Calculated properties

Q: What does harmonic transition-state theory on RPBE//rev-vdW-DF2 give for the reaction Mo(Cp)* → Mo* + (Cp)* on Mo(111) (remark: DFT didn't follow the whole path)?
A: The log10 of the forward rate constant in s⁻¹ (200 °C) is -3.2, the log10 of the forward rate constant in s⁻¹ (300 °C) is -0.5, the log10 of the forward rate constant in s⁻¹ (400 °C) is 1.4 and the log10 of the backward rate constant in s⁻¹ (300 °C, per site at unit coverages) is 5.7.

Q: What does harmonic transition-state theory on r2SCAN+rVV10//rev-vdW-DF2 give for the reaction Ru(EtCp)(dmpd)* + O* → Ru(cyclo[C(CHCH3)CHCHCHCH])(dmpd)* + OH* on Ru(0001) precovered with 5.0 O per nm² (1.59 nm² cell, dmpd: 2,4-dimethylpentadienyl) (remark: the same calculation in rev-vdW-DF2 missed its lab check on clean surfaces' barriers; no saddle, and the path may rise further; may be too fast, as any rise to the separated fragments isn't counted)?
A: The log10 of the forward rate constant in s⁻¹ (200 °C, per site at unit coverages) is -1.1, the log10 of the forward rate constant in s⁻¹ (300 °C, per site at unit coverages) is 1.2 and the log10 of the forward rate constant in s⁻¹ (400 °C, per site at unit coverages) is 2.9.

Task: estimate the harmonic transition-state theory on RPBE//rev-vdW-DF2 result for the reaction AlH(Me-amd)* → AlH* + Me-amd* on Rh(111) (Me-amd: N,N'-dimethylacetamidinate) (remark: DFT didn't follow the whole path).
Answer: log10 of the forward rate constant in s⁻¹ (200 °C) -6.4, log10 of the forward rate constant in s⁻¹ (300 °C) -3.4, log10 of the forward rate constant in s⁻¹ (400 °C) -1.3 and log10 of the backward rate constant in s⁻¹ (300 °C, per site at unit coverages) 9.7

Q: What does harmonic transition-state theory on rev-vdW-DF2 give for IrF(ads) → Ir(ads) + F(ads) on H-covered Ir(211) (5.5 H atoms/nm²) (simulation cell of 1.09 nm² in the surface plane) (remark: this method missed its lab check on clean surfaces' barriers)?
A: The log10 of the forward rate constant in s⁻¹ (200 °C) is 1.2, the log10 of the forward rate constant in s⁻¹ (300 °C) is 3.1, the log10 of the forward rate constant in s⁻¹ (400 °C) is 4.4 and the log10 of the backward rate constant in s⁻¹ (300 °C, per site at unit coverages) is 11.7.